Simulation summary

amorphous SiO$_2$ terminated with free OH groups at 1.4 per nm², etch step (*O)Si(OH)3 + H2O(g) + H2O(g) → *OH + H2O(g) + Si(OH)4(g) (H2O breaking the last Si-O back bond, with a second H2O as the proton's relay; once the site has reacted with 2 H2O), scission of the 1.64 Å bond at the Si with starting Si-O bonds of 1.62, 1.62, 1.63 and 1.64 Å, in-plane cell area 1.45 nm² | r2SCAN+rVV10 (remark: one patch of a glass that a learned potential made; one site of one small amorphous model; the surface is metastable, as it has a lower form) | lower-bound value of the transition structure's imaginary frequency 531 1/cm
Si(110):H (1 H per top Si), etch step (*Si)(*SiH)SiBr2 + HBr(g) → (*SiH)SiBr3 + *SiH (HBr breaking the Si-Si back bond; once the site has reacted with 1 HBr), simulation box with 1.25 nm² in-plane area | r2SCAN+rVV10 (remark: so low a frequency is only rough) | lower-bound value of the transition structure's imaginary frequency 102 1/cm